Crystal	Symmetry	System	Theory	Remark	Result	experiment
Ba₂Mg₆Si₂Ge	Imm2, #44	-	HSE06 hybrid DFT	doubtful: it includes the strain energy of another functional's geometry	total-energy difference E − E(ordered Amm2) 0.055 meV per atom	-
beryllium mercury sulfide Be₃HgS₄	P4̄3m, #215	-	PET-OMat-S (machine-learned potential)	-	enthalpy of formation -0.73 eV atom⁻¹	-
intermetallic PtCoAl	C2/m, #12	-	EAM (force field)	-	shear modulus (VRH average) 57.44 GPa; Hill-averaged Young's modulus 156.3 GPa; Poisson's ratio (Voigt–Reuss–Hill average) 0.361; longitudinal wave speed c_L in a polycrystal 4.827 km/s; isotropic aggregate V_S 2.253 km/s; Debye characteristic temperature from elastic data 315.3 K	-
ZnH12TeO9	R3	-	DFT-LDA	-	electron effective mass 1.67 mₑ	-
manganese mercury bromide MnHgBr₂	C2/m, #12	constrained to the MnHgCl₂ lattice	PBEsol+U	-	calculated band gap E_g 1.67 eV	-
C₁₂H₁₆Cl₂AuN₄O₂	P1̄, #2	at 2 GPa	rVV10	-	mean atomic volume 9.1 A^3/atom	-
LaGeTaO₆	P4₂nm, #102	-	SevenNet-0 (machine-learned potential)	-	enthalpy of formation -2.57 eV atom⁻¹	-
AsS	C2/c	-	HSE06+D3(BJ)	doubtful: it includes the strain energy of another functional's geometry	enthalpy of formation -0.16 eV atom⁻¹	formation enthalpy -31 kJ/mol, or -0.161 eV/atom (β, 298.15 K)